Computed values

[transition-state theory with Eckart tunneling on PW6B95-D3(BJ)//ωB97X-D3(BJ)] gas-phase abstraction SiH(N(CH3)2)3 + O → SiH(N(CH2)(CH3))(N(CH3)2)2 + OH (remark: overstated, as the saddle lies below the reactants): base-10 logarithm of the limiting high-pressure rate constant k∞ in cm³ molecule⁻¹ s⁻¹ at 100 °C = -9.5, base-10 logarithm of the limiting high-pressure rate constant k∞ in cm³ molecule⁻¹ s⁻¹ at 200 °C = -9.8, base-10 logarithm of the limiting high-pressure rate constant k∞ in cm³ molecule⁻¹ s⁻¹ at 300 °C = -10.1, base-10 logarithm of the limiting high-pressure rate constant k∞ in cm³ molecule⁻¹ s⁻¹ at 400 °C = -10.2